Computed values

With DFT-PBE, we obtain for NbTaSc2O8 (space group Pmma, No. 51) (2 + 2 superlattice) a mean interatomic distance between niobium and its 6 nearest neighbouring atoms of 2.009 Å.